Computed values

1. SnMo6Se8 [R-3], r2SCAN structure: PBEsol + Boltzmann transport with a constant relaxation time (remark: the same calculation in r2SCAN missed its lab check on Hall coefficients for a constant mean free path; the mean Hall coefficient's sign depends on the scattering that is assumed) ordinary Hall effect (OHE) coefficient in a weak a-axis magnetic field at 295 K (negative for electrons) 2.52 ×10⁻¹⁰ m³/C, RH (ordinary, B → 0, B ∥ c, T = 295 K, negative if electron-like) -12.9 ×10⁻¹⁰ m³/C, direction-averaged ordinary low-field Hall coefficient RH at 295 K (negative for electrons) -2.62 ×10⁻¹⁰ m³/C
2. a bilayer of H-WSTe (Te-W-S from the bottom) on WSe2 sliding from AbA BaB to AbA CbC stacking, sites lettered from the bottom, anions in capitals, strained to a common lattice: LDA (remark: not checked against measurements) a 3.276 Å, electrostatic potential step change (top − bottom, in vacuum) 20.3 mV, switchable P_2D (half the absolute change in vertical dipole per area) 0.090 pC/m, sliding energy barrier from AbA BaB stacking 54.60 meV per unit cell, sliding energy barrier per unit area from AbA BaB stacking 5.876 meV Å⁻², interlayer sliding barrier starting from AbA CbC stacking 0.31 meV per unit cell